Calculated properties

Task: estimate the DFT-PBE result for a neutral Si interstitial in SiO2 (C2) (24-atom cell, O-rich) (remark: doubtful: it includes the strain energy of another functional's geometry).
Answer: formation energy 11.10 eV

Q: What does r2SCAN+D4 give for a neutral La-site vacancy (V(La)) in LaIn2N3 (P-3m1) (24 atoms per supercell, pure elements as reference) (remark: doubtful: it includes the strain energy of another functional's geometry)?
A: The formation energy is 6.96 eV.

Task: estimate the r2SCAN+rVV10 result for a neutral In vacancy (site 2 of 3) in In5AlSb6 (Pmm2) (24-atom cell, from the pure elements) (remark: doubtful: it includes the strain energy of another functional's geometry).
Answer: formation energy 2.72 eV

Q: What does DFT (LDA) give for a neutral Mo-site vacancy (V(Mo)) in TiMoS2Se2 (P3m1) (24 atoms per supercell, pure elements as reference) (remark: doubtful: it includes the strain energy of another functional's geometry)?
A: The formation energy is 5.52 eV.

Task: estimate the DFT-PBE result for a neutral Zn-site vacancy (V(Zn)) in wurtzite zinc telluride (supercell of 36 atoms, under zinc-rich conditions) (remark: doubtful: it includes the strain energy of another functional's geometry).
Answer: formation energy 1.81 eV

Q: What does DFT-PBEsol give for a neutral Ca-site vacancy (V(Ca)) (11-fold site) in Ca3SiO (Imma) (30 atoms per supercell, pure elements as reference)?
A: The formation energy is 2.23 eV.

Task: estimate the DFT-PBE result for a neutral Ge-site vacancy (V(Ge)) (next to 4 Ge) in ordered Ge0.4Si0.6 (Cm) (supercell of 30 atoms, under silicon-rich conditions) (remark: doubtful: it includes the strain energy of another functional's geometry).
Answer: formation energy 2.35 eV

Q: What does DFT (LDA) give for a neutral In-site vacancy (V(In)) in zincblende indium monophosphide (F-43m) (supercell of 32 atoms, under indium-rich conditions) (remark: doubtful: it includes the strain energy of another functional's geometry)?
A: The formation energy is 4.65 eV.

Q: What does DFT-PBE give for a neutral P vacancy (next to 3 Al and 1 In) in InAl4P3As2 (Cm) (30-atom cell, from the pure elements)?
A: The formation energy is 3.66 eV.

Q: What does DFT-PBE give for the neutral B self-interstitial (B(i)) in NaPt3B (P6/mmm) (30 atoms per supercell, pure elements as reference) (remark: doubtful: it includes the strain energy of another functional's geometry)?
A: The formation energy is 0.09 eV.

Task: estimate the DFT-r2SCAN result for a neutral Al-site vacancy (V(Al)) in ZnCdGaAl3O8 (R3m) (28 atoms per supercell, pure elements as reference).
Answer: formation energy 12.13 eV

Q: What does PBE+D3(BJ) give for a neutral Se-site vacancy (V(Se)) (site 2 of 2) in SnSSe (P3m1) (24 atoms per supercell, pure elements as reference)?
A: The formation energy is 1.33 eV.

Task: estimate the SevenNet-0+D3(BJ) (machine-learned potential) result for a neutral Mo-site vacancy (V(Mo)) (next to 6 S) in MoSSe (P-6m2) (24 atoms per supercell, pure elements as reference).
Answer: formation energy 5.42 eV

Task: estimate the PET-MAD-S 1.6 (machine-learned potential) result for a neutral Zr vacancy in ZrAg (R-3m) (32-atom cell, Zr-rich).
Answer: formation energy 0.93 eV

Task: estimate the DFT (LDA) result for a neutral Ta-site vacancy (V(Ta)) (site 3 of 3) in ordered Ta0.5Nb0.5N (Pm) (24 atoms per supercell, pure elements as reference) (remark: doubtful: it includes the strain energy of another functional's geometry).
Answer: formation energy 5.17 eV

Task: estimate the DFT-PBE result for a neutral Hf-site vacancy (V(Hf)) in TiHfCN (R3m) (28 atoms per supercell, pure elements as reference).
Answer: formation energy 5.20 eV